DFT results

Na₂ZnPH in P2₁/m by HSE -> E_form -0.4 eV per atom
CoTeMoO6 in P21212 by r2SCAN-L (remark: not the ground state; doubtful: it includes the strain energy of another functional's geometry) -> E_form -1.5 eV per atom
ordered MgAl₁.₅Ga₀.₅O₄ in R3̄m by r²SCAN -> E_form -3.1 eV per atom
Y5NiSe4 in I4/m by MACE-MPA-0 (machine-learned potential) -> E_form -1.5 eV per atom